Within LDA, tetragonal SnSi₅ in I4̄m2 (remark: doubtful: the gap is so narrow that the bands may be inverted) is found to have an effective mass of electrons of 0.27 mₑ.
Within PBE+D3(BJ), monoclinic Sn₅CdO₆ in Cm is found to have an effective mass of electrons of 0.27 mₑ.
ZrGeSi2O8 in C2/m (+0.8% biaxial strain in the (001) plane) was studied in PBEsol, where its effective mass of electrons equals 0.88 mₑ.
Within r²SCAN, orthorhombic PbCd₂SeTe₂ in Imm2 is found to have an effective mass of electrons of 0.35 mₑ.
orthorhombic ordered Zr₀.₂₅Ti₀.₇₅O₂ in Immm ((001) plane strained biaxially by +1%) was studied in PBEsol, where its effective mass of electrons equals 0.98 mₑ.
Within PBE, monoclinic ScAl₃O₆ in Pm is found to have an effective mass of electrons of 0.55 mₑ.
Within r2SCAN+rVV10, AlGa2N3 in Fmm2 is found to have an effective mass of electrons of 0.21 mₑ.
Within r²SCAN, rhombohedral MgScGaO₄ in R3m (+3% biaxial strain parallel to (0001), zero out-of-plane strain) is found to have an effective mass of electrons of 0.42 mₑ.